| Formula | Symmetry | Case | Method | Remark | Result |
|---|---|---|---|---|---|
| InAlP₂ | P4̄m2 | uniaxially strained by -1% along [110] | GFN1-xTB (tight binding) | without LO-TO splitting | maximum zone-center phonon frequency (no LO-TO splitting) 371 cm^-1 |
| Sb2STe2 | - | sheet | PBE0@PBE | - | theoretical E_g 1.79 eV |